Simulation summary

Crystal & Space group & Case & Functional & Cell volume per atom [Å³ per atom] \\
\hline
Hf5C4N & Immm & - & r2SCAN meta-GGA & 12.3 \\
Ca2Sr2SiGe & P-4m2 & at 4.5 GPa & TM & 30.0 \\
MgGeAl2In2O8 & Cm & - & HSE06 hybrid DFT & 11.4 \\
NbPt$_{3}$S$_{3}$Se$_{5}$ & P3m1 & +0.75% [0001] uniaxial strain & r²SCAN+D3(BJ) & 20.8 \\